Ba2 Cu1 Pt1 (Amm2) by r²SCAN → formation energy per atom -0.47 eV/atom
Au2 Ba1 O2 (I4₁/amd) by r²SCAN → formation energy per atom -1.27 eV/atom
ordered AlTe₀.₂₅Se₀.₇₅At (P1) by r2SCAN+D4 (remark: doubtful: it includes the strain energy of another functional's geometry) → formation energy per atom -0.84 eV/atom
Mn2FeB2 (Cmmm) by PET-OMat-S (machine-learned potential) → formation energy per atom -0.36 eV/atom
Ni1 Pd2 Ti1 (P4/mmm) by PET-OMat-S (machine-learned potential) → formation energy per atom -0.56 eV/atom
Cd2Hg3S3Se2 (Imm2) by PET-OMat-S (machine-learned potential) → formation energy per atom -0.33 eV/atom
Sr3Ag2Cd2P4 (P-3m1) by HSE06 → formation energy per atom -0.78 eV/atom
ordered SiSbTe₁.₅Se₁.₅ (P1) by r2SCAN+D3(BJ) → formation energy per atom -0.25 eV/atom
Al3 C1 La2 (Imm2) by optB88-vdW (remark: doubtful: it includes the strain energy of another functional's geometry) → formation energy per atom -0.25 eV/atom
Co3 Ni2 Pt3 (Fmmm) by HSE06 → formation energy per atom -0.43 eV/atom
HfNi4Ga (Cmmm) by LDA → formation energy per atom -0.48 eV/atom
Ba4ZnAl (P4/mmm) by PET-OMat-S (machine-learned potential) → formation energy per atom -0.12 eV/atom
F3 N1 Sr3 (Pm-3m) by r²SCAN → formation energy per atom -2.94 eV/atom
WOBr2I2 (C2/m) by r²SCAN (remark: doubtful: it includes the strain energy of another functional's geometry) → formation energy per atom -0.96 eV/atom
As1 Ba1 K1 (F-43m) by PET-OMat-S+D3(BJ) (machine-learned potential) → formation energy per atom -0.76 eV/atom
antiperovskite Mg₃NBi by r2SCAN+SOC → formation energy per atom -0.61 eV/atom